Computed values

BaBi2O6 [P-31m, #162] by HSE06 → electron band mass 0.45 mₑ
Ti3SnO8 [P2, #3], -0.75% axial strain in the [100] direction by GFN1-xTB (tight binding) → electron band mass 2.47 mₑ
Pt3Ni [P4/mmm, #123], -0.8% axial strain in the [001] direction by EAM (force field) → atomic volume 13.8 A^3/atom
MnPd [P4/mmm, #123], at a pressure of 12 GPa by r2SCAN (remark: not the ground state; doubtful: it relaxed to a cell whose proportions differ from the given one's by over 8%) → DOS within ~0.2 eV of EF 0.344 states/eV per atom, ⟨vF⟩ 7.442 10⁵ m/s, spin polarization ratio near the Fermi energy -20.88 %, highest spin moment of any atom 4.087 μ_B [measured: MnPd (CuAuI type, P4/mmm) at ambient pressure: ordered moment 4.4 μB (for Mn, 298 K, neutron diffraction)]